First-principles data

Sr4Li3AgAs4 (space group Imm2, orthorhombic) by r²SCAN -> transverse wave speed cT in a polycrystalline solid 2.826 km s⁻¹, Debye temperature from elastic constants 321.5 K
Zr3CoNi2Zn3 (space group P-62m, hexagonal) by GGA-PBEsol -> transverse wave speed cT in a polycrystalline solid 2.334 km s⁻¹, Debye temperature from elastic constants 317.3 K
ordered In0.5Ga0.125Al0.375As (space group I-4m2, tetragonal) by GGA-PBEsol -> transverse wave speed cT in a polycrystalline solid 2.559 km s⁻¹, Debye temperature from elastic constants 289.1 K
Sr2KTl3O4 (space group Cm, monoclinic) by MACE-MPA-0+D3(BJ) (machine-learned potential) -> transverse wave speed cT in a polycrystalline solid 1.426 km s⁻¹, Debye temperature from elastic constants 172.0 K
ordered CuAlSe0.5S0.5Te (space group C2, monoclinic) by GGA-PBEsol -> transverse wave speed cT in a polycrystalline solid 2.379 km s⁻¹, Debye temperature from elastic constants 278.7 K
ordered Ba0.5Ca0.5Sr2InO (space group I4/mmm, tetragonal) by GGA-PBEsol -> transverse wave speed cT in a polycrystalline solid 2.214 km s⁻¹, Debye temperature from elastic constants 244.2 K
CaPbCl2I2 (space group P-1, triclinic) by rVV10 -> transverse wave speed cT in a polycrystalline solid 1.008 km s⁻¹, Debye temperature from elastic constants 102.6 K
Sr2LaHfO6 (space group C2/m, monoclinic) by GGA-PBEsol -> transverse wave speed cT in a polycrystalline solid 2.502 km s⁻¹, Debye temperature from elastic constants 336.4 K
Hf2ZnGa5 (space group Cmmm) by GGA-PBEsol -> transverse wave speed cT in a polycrystalline solid 2.771 km s⁻¹, Debye temperature from elastic constants 358.9 K
CaYPtGa (space group Amm2, orthorhombic) by HSE -> transverse wave speed cT in a polycrystalline solid 1.865 km s⁻¹, Debye temperature from elastic constants 216.1 K
ordered Ga2Al0.5In0.5NAs2 (space group P1, triclinic) by PET-OMat-S (machine-learned potential) -> transverse wave speed cT in a polycrystalline solid 2.868 km s⁻¹, Debye temperature from elastic constants 350.8 K
Mg3Pt6Co2Ni (space group C2/m, monoclinic) by MACE-MPA-0 (machine-learned potential) -> transverse wave speed cT in a polycrystalline solid 2.345 km s⁻¹, Debye temperature from elastic constants 319.8 K
Ni6In5Sn (space group R32, rhombohedral) by MACE-MPA-0 (machine-learned potential) -> transverse wave speed cT in a polycrystalline solid 1.740 km s⁻¹, Debye temperature from elastic constants 222.9 K
Rb2Sc2F4BrCl3 (space group I4mm, tetragonal) by HSE -> transverse wave speed cT in a polycrystalline solid 2.713 km s⁻¹, Debye temperature from elastic constants 311.8 K
HgAsAlSeTe3 (space group P1, triclinic) by GGA-PBEsol -> transverse wave speed cT in a polycrystalline solid 1.284 km s⁻¹, Debye temperature from elastic constants 137.6 K
Cs3Rb3Au4I2 (space group C2/m) by MACE-MPA-0 (machine-learned potential) -> transverse wave speed cT in a polycrystalline solid 1.018 km s⁻¹, Debye temperature from elastic constants 92.12 K
ordered Sn0.5Ge0.25Si0.25 (space group Pmm2, orthorhombic) by DFT-LDA -> transverse wave speed cT in a polycrystalline solid 2.689 km s⁻¹, Debye temperature from elastic constants 298.0 K
CsNa2TlCl4 (space group P2/m, monoclinic) by GGA-PBEsol -> transverse wave speed cT in a polycrystalline solid 1.582 km s⁻¹, Debye temperature from elastic constants 172.4 K
TaW3 (space group Immm) by HISS -> transverse wave speed cT in a polycrystalline solid 2.648 km s⁻¹, Debye temperature from elastic constants 348.9 K
LaYLuAlO6 (space group R3) by GGA-PBEsol -> transverse wave speed cT in a polycrystalline solid 3.248 km s⁻¹, Debye temperature from elastic constants 467.6 K
ordered BaSn0.5Ge0.5O3 (space group P2_1, monoclinic) by MACE-MPA-0 (machine-learned potential) -> transverse wave speed cT in a polycrystalline solid 2.163 km s⁻¹, Debye temperature from elastic constants 272.4 K
Fe6Co2NiPd3 (space group C2/m) by PET-OMat-S (machine-learned potential) -> transverse wave speed cT in a polycrystalline solid 2.747 km s⁻¹, Debye temperature from elastic constants 392.7 K
Cd3Al3Sb3SO2 (space group Cm, monoclinic) by MACE-MPA-0 (machine-learned potential) -> transverse wave speed cT in a polycrystalline solid 1.613 km s⁻¹, Debye temperature from elastic constants 186.9 K
Sb2TlO4F (space group C2/m, monoclinic) by GGA-PBEsol -> transverse wave speed cT in a polycrystalline solid 1.686 km s⁻¹, Debye temperature from elastic constants 233.4 K